Calculations on an O atom (bonded to 1 In, 2 Ga and 1 Zn at 1.86 to 2.29 Å) in amorphous InGaZnO4 (pristine structure from quench run 5) with LAK on r2SCAN geometries (remark: such values missed their lab check; a learned potential made the glass) yield a nuclear quadrupole coupling constant C_Q of ¹⁷O of -3.21 MHz.
With LAK on r2SCAN geometries, we obtain for an O atom (bonded to 1 In and 2 Ga; 3.73 Å from the defect) at interstitial H (charge -1; as a hydroxyl; nearest metals Zn at 2.4 Å, Ga at 2.5 Å, In at 2.5 Å, In at 3.0 Å and Ga at 3.2 Å) in a-In–Ga–Zn–O with cation ratio In:Ga:Zn = 2:2:1 (remark: such values missed their lab check; a learned potential made the glass; it may ionize in a larger cell; metals trap two of the electrons, and in HSE06 such forms are almost never as stable as charge +1; the sign means little, as η is near 1) a nuclear quadrupole coupling constant C_Q of ¹⁷O of -3.83 MHz.
Calculations on an O atom (bonded to 2 In and 1 Zn at 1.91 to 2.12 Å) in amorphous In-Ga-Zn oxide (In:Ga:Zn = 4:2:3) (defect-free, quenched sample 5) with r2SCAN with semicore states (remark: such values missed their lab check; a learned potential made the glass) yield a nuclear quadrupole coupling constant C_Q of ¹⁷O of 5.04 MHz.
With LAK on r2SCAN geometries, we obtain for an O atom (neighbours Zn at 2.00 Å (which has 4 O), In at 2.08 Å (5 O), In at 2.10 Å (6 O), Zn at 2.39 Å (5 O); 2.55 Å from the defect) at an O vacancy holding two H (charge 0; as two H on metals; the missing O was bonded to 2 In and 2 Zn; nearest metals Zn at 1.9 Å, In at 2.1 Å, In at 2.2 Å, Zn at 3.0 Å and Zn at 3.3 Å) in amorphous In-Zn mixed oxide with a molar In-to-Zn ratio of 1:2 (remark: such values missed their lab check; a learned potential made the glass; the sign means little, as η is near 1) a nuclear quadrupole coupling constant C_Q of ¹⁷O of -4.07 MHz and a quadrupolar asymmetry of 0.95.
Calculations on an O atom (bonded to 1 In, 1 Ga and 2 Zn at 1.84 to 2.19 Å) in a-In–Ga–Zn–O with cation ratio In:Ga:Zn = 1:1:2 (pristine structure from quench run 4) with r2SCAN with semicore states (remark: such values missed their lab check; a learned potential made the glass; the sign means little, as η is near 1) yield a nuclear quadrupole coupling constant C_Q of ¹⁷O of -4.14 MHz.
With DFT-r2SCAN, we obtain for an O atom (bonded to 2 In and 1 Zn; 3.16 Å from the defect) at interstitial H (charge +1; as a hydroxyl; nearest metals Zn at 2.4 Å, In at 2.5 Å, Zn at 2.6 Å, In at 2.6 Å and In at 2.7 Å) in amorphous In-Zn mixed oxide with a molar In-to-Zn ratio of 1:1 (remark: such values missed their lab check; a learned potential made the glass; the sign means little, as η is near 1) a nuclear quadrupole coupling constant C_Q of ¹⁷O of -3.74 MHz and a quadrupolar asymmetry of 0.94.
With LAK on r2SCAN geometries, we obtain for an O atom (bonded to 1 In, 1 Ga and 1 Zn; to 2 In, 1 Ga and 1 Zn without the defect; 2.32 Å from the defect) at an O vacancy (charge 0; the missing O was bonded to 1 In and 2 Ga; nearest metals Ga at 1.2 Å, In at 1.9 Å, Ga at 2.1 Å, Ga at 3.3 Å and Zn at 3.4 Å) in a-In–Ga–Zn–O with cation ratio In:Ga:Zn = 2:1:2 (remark: such values missed their lab check; a learned potential made the glass; it may ionize in a larger cell; the sign means little, as η is near 1) a nuclear quadrupole coupling constant C_Q of ¹⁷O of -4.16 MHz.
With DFT-r2SCAN, we obtain for an O atom (bonded to 3 In; 2.72 Å from the defect) at interstitial H (charge -1; as a hydroxyl; nearest metals Zn at 2.6 Å, In at 2.6 Å, Zn at 3.0 Å, In at 3.0 Å and In at 3.2 Å) in a-In–Ga–Zn–O with cation ratio In:Ga:Zn = 5:1:3 (remark: such values missed their lab check; a learned potential made the glass; it may ionize in a larger cell; metals trap two of the electrons, and in HSE06 such forms are almost never as stable as charge +1; includes a lasting rearrangement of the glass) a nuclear quadrupole coupling constant C_Q of ¹⁷O of 4.68 MHz and a quadrupolar asymmetry of 0.29.
Calculations on an O atom (bonded to 2 In and 2 Zn; 2.46 Å from the defect) (the lower in coupling of 2 such) at interstitial H (charge -1; as H on metal; nearest metals In at 1.8 Å, Zn at 1.8 Å, In at 2.8 Å, Zn at 2.8 Å and Zn at 3.0 Å) in amorphous In-Ga-Zn oxide (In:Ga:Zn = 3:1:2) with LAK on r2SCAN geometries (remark: such values missed their lab check; a learned potential made the glass; usually not the lowest form at this charge; includes a lasting rearrangement of the glass) yield a nuclear quadrupole coupling constant C_Q of ¹⁷O of -1.80 MHz.
With HSE06 on r2SCAN geometries, we obtain for an O atom (bonded to 3 In and 1 Zn; 2.86 Å from the defect) at an O vacancy holding two H (charge +2; as one H on metal and a hydroxyl; the missing O was bonded to 3 In and 1 Zn; nearest metals In at 1.9 Å, In at 2.3 Å, Zn at 2.6 Å, In at 2.8 Å and In at 3.4 Å) in amorphous In-Ga-Zn oxide (In:Ga:Zn = 10:1:1) (remark: such values missed their lab check; a learned potential made the glass; the sign means little, as η is near 1) a nuclear quadrupole coupling constant C_Q of ¹⁷O of -4.17 MHz.
With HSE06 on r2SCAN geometries, we obtain for an O atom (bonded to 4 Ga; 2.96 Å from the defect) at an O vacancy holding one H (charge -1; as H on metal; the missing O was bonded to 3 Ga; nearest metals Ga at 1.7 Å, Ga at 1.9 Å, Ga at 2.2 Å, Ga at 2.7 Å and Ga at 3.2 Å) in amorphous Ga2O3 (remark: such values missed their lab check; a learned potential made the glass; metals trap two of the electrons, and in HSE06 such forms are almost never as stable as charge +1; the sign means little, as η is near 1) a nuclear quadrupole coupling constant C_Q of ¹⁷O of 2.17 MHz.
Calculations on an O atom (bonded to 2 In and 1 Zn; 3.81 Å from the defect) at an O vacancy holding two H (charge 0; as two H on metals; the missing O was bonded to 2 In and 2 Zn; nearest metals In at 2.1 Å, Zn at 2.2 Å, Zn at 2.3 Å, In at 2.3 Å and Zn at 3.3 Å) in amorphous In-Zn mixed oxide with a molar In-to-Zn ratio of 2:1 with LAK on r2SCAN geometries (remark: such values missed their lab check; a learned potential made the glass) yield a nuclear quadrupole coupling constant C_Q of ¹⁷O of 4.05 MHz.
Calculations on an O atom (bonded to 2 Ga and 1 Zn; 3.66 Å from the defect) at an O vacancy (charge +2; the missing O was bonded to 1 Ga and 2 Zn; nearest metals Zn at 2.4 Å, Zn at 2.6 Å, Ga at 2.8 Å, Ga at 3.4 Å and Ga at 3.4 Å) in a-In–Ga–Zn–O with cation ratio In:Ga:Zn = 1:3:2 with LAK on r2SCAN geometries (remark: such values missed their lab check; a learned potential made the glass) yield a nuclear quadrupole coupling constant C_Q of ¹⁷O of 5.47 MHz.
With DFT-r2SCAN, we obtain for an O atom (bonded to 1 In and 3 Zn; 3.06 Å from the defect) at interstitial H (charge +1; as a hydroxyl; nearest metals Zn at 2.4 Å, Zn at 2.4 Å, Zn at 2.5 Å, Zn at 2.9 Å and Zn at 2.9 Å) in amorphous In-Zn oxide (In:Zn = 1:3) (remark: such values missed their lab check; a learned potential made the glass) a nuclear quadrupole coupling constant C_Q of ¹⁷O of 1.05 MHz and a quadrupolar asymmetry of 0.07.
With r2SCAN with semicore states, we obtain for an O atom (bonded to 2 In, 1 Ga and 1 Zn at 1.82 to 2.45 Å) in a-In–Ga–Zn–O with cation ratio In:Ga:Zn = 2:1:1 (pristine structure from quench run 5) (remark: such values missed their lab check; a learned potential made the glass; the sign means little, as η is near 1) a nuclear quadrupole coupling constant C_Q of ¹⁷O of 2.86 MHz.
With LAK on r2SCAN geometries, we obtain for an O atom (bonded to 1 In and 3 Zn; 3.13 Å from the defect) at an O vacancy holding one H (charge -1; as H on metal; the missing O was bonded to 1 In and 3 Zn; nearest metals Ga at 1.5 Å, In at 1.8 Å, Zn at 2.5 Å, Zn at 2.6 Å and Zn at 3.3 Å) in amorphous In-Ga-Zn oxide (In:Ga:Zn = 1:1:4) (remark: such values missed their lab check; a learned potential made the glass; metals trap two of the electrons, and in HSE06 such forms are almost never as stable as charge +1) a nuclear quadrupole coupling constant C_Q of ¹⁷O of 2.43 MHz.
Calculations on an O atom (of a hydroxyl; neighbours Zn at 2.04 Å (which has 4 O), In at 2.20 Å (6 O), Zn at 2.25 Å (4 O); H at 0.965 Å; 0.97 Å from the defect) at interstitial H (charge +1; as a hydroxyl; nearest metals Zn at 2.6 Å, In at 2.7 Å, Zn at 2.8 Å, In at 2.9 Å and In at 3.2 Å) in amorphous In-Zn oxide (In:Zn = 5:1) with LAK on r2SCAN geometries (remark: such values missed their lab check; a learned potential made the glass) yield a nuclear quadrupole coupling constant C_Q of ¹⁷O of -6.79 MHz and a quadrupolar asymmetry of 0.49.
Calculations on an O atom (bonded to 2 In and 1 Ga; 2.40 Å from the defect) at an O vacancy (charge 0; the missing O was bonded to 1 In and 2 Ga; nearest metals In at 1.6 Å, Ga at 1.7 Å, Ga at 2.9 Å, In at 3.1 Å and Zn at 3.4 Å) in a-In–Ga–Zn–O with cation ratio In:Ga:Zn = 1:2:1 with DFT-r2SCAN (remark: such values missed their lab check; a learned potential made the glass; includes a lasting rearrangement of the glass) yield a nuclear quadrupole coupling constant C_Q of ¹⁷O of -3.85 MHz and a quadrupolar asymmetry of 0.65.
Calculations on an O atom (bonded to 3 Ga at 1.83 to 1.97 Å) in a-In–Ga–Zn–O with cation ratio In:Ga:Zn = 1:4:1 (pristine structure from quench run 2) with LAK on r2SCAN geometries (remark: such values missed their lab check; a learned potential made the glass) yield a nuclear quadrupole coupling constant C_Q of ¹⁷O of -4.50 MHz.